According to r²SCAN, tetragonal ZrPd$_9$Te$_2$ (#123) has a DOS at E$_F$ with SOC of 0.59 per eV per atom. According to r²SCAN, orthorhombic Ag$_2$PbGeS$_4$ (#40) has a volume per atom of 23 Å³ per atom. According to r²SCAN shifted to the HSE06 gap, Yb2WO6 (P2/c) has a refractive index extrapolated to infinite wavelength of 2.00, a high-frequency dielectric constant of 3.99, an index of refraction at 589 nm of 2.03, a birefringence in the long-wavelength limit of 0.073, an optical anisotropy Δn (589 nm) of 0.078 and an Abbe's number of 49. At the r²SCAN level, orthorhombic Zr$_3$Rh$_2$PdZnIn$_2$ (#38) shows a reflectivity at 450 nm of 52 %, a reflectivity at 550 nm of 56 %, a reflectivity at 633 nm of 53 % and a reflectivity at 650 nm of 54 %. At the r²SCAN+U level, monoclinic RaSrCrAmO$_6$ (#15) shows a hole effective mass along the c axis of 2.3 m_0, a hole effective mass along b of 2.9 m_0 and a hole effective mass along the a axis of 3.1 m_0. At the r²SCAN level, Pu2Tc2Ge2C (C2/m) shows a plasma frequency of 1.68 eV, an rms electron group velocity at E$_F$ of 1.62 ×10⁵ m/s, a ρ·λ of 30.9 ×10⁻¹⁶ Ω m², an ω$_p$,min of 1.49 eV, a plasma frequency along the direction where it is highest of 1.91 eV and a figure of merit ρλ along the optimal transport axis of 26.2 ×10⁻¹⁶ Ω m². At the r²SCAN level, monoclinic Sc$_6$AlAs$_2$Se$_3$ (#12) shows an As quadrupolar coupling constant C$_Q$ (absolute value) of 5.91 MHz and a highest zero-field quadrupole resonance frequency of the As nuclei of 3.23 MHz. At the r²SCAN+U level, K2MoCl4F2 (P-1) shows a hull distance of 10 meV/atom and a crystal density of 2.82 g/cm^3. At the r²SCAN level, Sr3CuTa2O9 (C2/m) shows a total magnetic moment per atom of 0.0 μB per atom. According to r²SCAN+U, tetragonal CrTiTaO$_6$ (#102) has an electron effective mass m$_n$* (density of states) of 2.1 m_0, a conduction band effective density of states N$_c$ at 300 K of 7.7e+19 cm⁻³, an energy separation to the next conduction band of the same spin of 0.00 eV, a hole effective mass m$_p$* of 6.7 m_0, a hole DOS effective mass of 10 m_0 and an effective density of states for holes at T = 300 K of 8.4e+20 cm⁻³. At the r²SCAN level, triclinic CaTiS$_3$ (#1) shows a splitting of the top two valence bands of 0.11 eV. At the r²SCAN level, trigonal SrAl(PO$_4$)$_2$ (#164) shows a ρ × λ (worst axis) of 55.9 ×10⁻¹⁶ Ω m² and a transport spin polarization of -97 %. At the r²SCAN level, orthorhombic Ba$_3$Zn$_8$ (#71) shows a ρ × λ (worst axis) of 28.0 ×10⁻¹⁶ Ω m². According to r²SCAN, Mn2FeZnC (P4/mmm) has a principal component of the electric field gradient at the manganese site of -9.69 ×10²¹ V/m², a quadrupole asymmetry parameter for manganese of 0.14, a Mn quadrupolar coupling constant C$_Q$ (absolute value) of 77.3 MHz, a highest zero-field quadrupole resonance frequency of the Mn nuclei of 23.1 MHz, a principal component of the electric field gradient at the iron site of -8.55 ×10²¹ V/m² and a quadrupole asymmetry parameter for iron of 0.12. According to r²SCAN, monoclinic Eu$_2$BN$_2$I (#11) has a distance between the nearest boron and nitrogen atoms of 1.34 Å, a distance between the nearest europium and nitrogen atoms of 2.44 Å and a distance between the nearest europium and iodine atoms of 3.41 Å. According to r²SCAN, orthorhombic La$_2$Ir$_2$Ga (#71) has a La 5d partial density of states at the Fermi level per eV per La atom of 0.56, a La 4f partial density of states at the Fermi level per eV per La atom of 0.090, an Ir 5d partial density of states at the Fermi level per eV per Ir atom of 0.42, a Ga 4s partial density of states at the Fermi level per eV per Ga atom of 0.065 and a Ga 4p partial density of states at the Fermi level per eV per Ga atom of 0.68.